formula & case & functional & remark & result \\
\hline
slab model of the monoclinic HfO2 (101) surface (P21/c, free-standing, 5 cation layers) & uncovered surfaces & r²SCAN+rVV10 & not checked against measurements & effective co-ordination number of cation layer 1, counting inwards from the face whose vacuum level is higher 4.8; effective co-ordination number of cation layer 2, counting inwards from the face whose vacuum level is higher 5.3; effective co-ordination number of cation layer 3, counting inwards from the face whose vacuum level is higher 6.6; effective co-ordination number of cation layer 4, counting inwards from the face whose vacuum level is higher 5.8; effective co-ordination number of cation layer 5, counting inwards from the face whose vacuum level is higher 4.8 \\
free-standing (001) slab of tetragonal (P42/nmc) Hf0.5Zr0.5O2 with 2 cation layers & alternating Hf/Zr planes, 2 F substituting for each of 2 O per 26 Å² per side, indexed to a 3.6 × 3.6 × 5.2 Å cell & r²SCAN+rVV10 & not checked against measurements; the film left that phase as it relaxed, and what it became depends on the search & eff. coordination no., cation layer 1 from the surface, avg. of both faces 6.9 \\
freestanding ZrO2 membrane with (111) faces and 5 cation layers, derived from the polar oIII polymorph (Pca2_1) & polar axis: c, adsorbate: O as peroxide, atoms added per face per cell: 1, cell area: 46 Å² & r²SCAN+rVV10 & not checked against measurements; it may have no barrier to the lower form; only metastable & effective coordination number (ECN) in cation layer 1, counting from the positively polarised face 6.2; effective coordination number (ECN) in cation layer 2, counting from the positively polarised face 6.5; effective coordination number (ECN) in cation layer 3, counting from the positively polarised face 6.6; effective coordination number (ECN) in cation layer 4, counting from the positively polarised face 6.5; effective coordination number (ECN) in cation layer 5, counting from the positively polarised face 6.0 \\